Q: What does PBEsol give for Co (P6$_3$/mmc) (uniaxial deformation normal to the (11$\bar{2}$0) planes, Poisson effect suppressed)?
A: The longitudinal modulus (at small strain) is 417 GPa.

Q: What does r2SCAN give for Ru (Fm-3m) (in uniaxial strain normal to (100), lateral lattice held)?
A: The longitudinal modulus (at small strain) is 502 GPa.